{"formula": "InGaZnO4 (amorphous, low density, 4.75 g/cm³)", "case": "O atom (bonded to 3 In and 1 Zn; 2.59 Å from the defect) at interstitial H (charge -1; as H on metal; nearest metals In at 1.8 Å, Ga at 2.8 Å, In at 3.1 Å, In at 3.1 Å and Zn at 3.2 Å)", "xc": "r2SCAN", "remark": "such values missed their lab check; a learned potential made the glass; usually not the lowest form at this charge", "electric quadrupole coupling constant C_Q of the O-17 nucleus [MHz]": 3.74, "asymmetry ηQ of the quadrupole coupling tensor": 0.69}
{"formula": "amorphous HfO2 (6.7 F nm⁻²)", "case": "ligand transfer F* + AlCl(CH3)2 → CH3* + AlFCl(CH3), which hands CH3 to a top Hf atom (originally bonded to 5 F and 1 O), 1.19 nm^2 surface supercell", "xc": "HSE06-D3(BJ)//r²SCAN+rVV10", "remark": "r2SCAN+rVV10 missed its lab check on barriers; one patch of a glass that a learned potential made; the barrier may be largely the molecule's release from another site; the surface is metastable, as it has a lower form", "intrinsic activation energy (relative to the adsorbed reactant) [eV]": 1.02, "TS energy relative to separated reactants [eV]": -1.03, "Ea,rev (from the adsorbed products) [eV]": 0.40, "overall barrier including desorption (largest rise from any state to a later one) [eV]": 2.38}
{"formula": "theta-Al2O3 (001) slab model (space group C2/m, 6 cation layers, no substrate)", "case": "indices based on a 11.8 × 2.9 × 5.6 Å unit cell, 2×1 supercell, coverage of 1 H2O per 34 Å² on each side", "xc": "r²SCAN+rVV10", "remark": "not checked against measurements", "mean interplanar spacing of cation planes 1 and 2 over both film surfaces, indexed from each surface inwards [Å]": 2.617, "mean interplanar spacing of cation planes 2 and 3 over both film surfaces, indexed from each surface inwards [Å]": 2.840, "mean interplanar spacing of cation planes 3 and 4 over both film surfaces, indexed from each surface inwards [Å]": 2.606}
{"formula": "methylated amorphous SiO2 with 2.8 Si-CH3/nm² and 1.4 OH/nm² (model of SiOCH)", "case": "(2,4-dimethylpentadienyl)(ethylcyclopentadienyl)ruthenium adsorbed, at a gas pressure of 10 Pa, in a 1.45 nm² simulation cell", "xc": "transition-state theory on r²SCAN+rVV10", "remark": "not checked against measurements; one patch of a glass that a learned potential made; the slab may have a lower form", "log10 θeq of the intact molecule at 250 °C, neglecting reactions": -6.0}
{"formula": "gas-phase dipolar dissociation e⁻ + Ru(CO)3(NH3) → Ru(CO)3⁻ + NH3⁺ + e⁻", "xc": "r²SCAN-D4//ωB97X-D3(BJ)", "remark": "not checked against measurements", "Eth (thermochemical, 0 K) [eV]": 9.43}
{"formula": "AlBrCl(ads) → AlBr(ads) + Cl(ads) on Al-terminated Al3Ta(110)", "xc": "optB88-vdW//rev-vdW-DF2", "remark": "this method puts whole depositions too far uphill; the surface itself rearranges", "ΔE_rxn (species adsorbed separately) [eV]": 0.47}
{"formula": "decomposition of adsorbed SiI3N(C(CH3)(NCH(CH3)2))(CH(CH3)2) to adsorbed SiI2N(C(CH3)(NCH(CH3)2))(CH(CH3)2) and an adsorbed iodine atom on the Co/Si-terminated (100) surface of CoSi", "xc": "harmonic transition-state theory on rev-vdW-DF2", "remark": "this method missed its lab check on barriers; an adsorbate has partly split; a lower, chelated state may have been missed; only an estimate, as no saddle converged", "log10 of the rate constant of the forward reaction in s⁻¹ at 200 °C": 11.1, "log10 of the rate constant of the forward reaction in s⁻¹ at 300 °C": 11.3, "log10 of the rate constant of the forward reaction in s⁻¹ at 400 °C": 11.4}
{"formula": "amorphous In-Zn-O with In:Zn = 5:1", "case": "O atom (bonded to 4 In; 3.22 Å from the defect) at interstitial H (charge -1; as H on metal; nearest metals In at 1.8 Å, In at 2.6 Å, In at 2.7 Å, In at 3.0 Å and In at 3.1 Å)", "xc": "r2SCAN", "remark": "such values missed their lab check; a learned potential made the glass; usually not the lowest form at this charge", "electric quadrupole coupling constant C_Q of the O-17 nucleus [MHz]": 2.19, "asymmetry ηQ of the quadrupole coupling tensor": 0.89}